Computed values

- Co3PtAl4 (#146): r2SCAN density of states within about 0.4 eV of the Fermi level 0.595 states/eV per atom, spin polarisation near the Fermi level -34.28 %, shear modulus (Hill average) 86.40 GPa, Young's modulus (Hill average) 220.9 GPa, largest spin moment on one atom 0.977 μB, energy of mixing from PtAl and CoAl in the P213 structure -19.92 meV/atom
- RbCrI3 (#12), (100) face, 6.8 Å film: HSE12 net moment 0.80 μB/atom
- LaNi4Si2 (#140), (101) face, 12.8 Å film: LDA work function 3.85 eV
- Na2LaYTe4 (#10): PBEsol energy of formation -1.33 eV/atom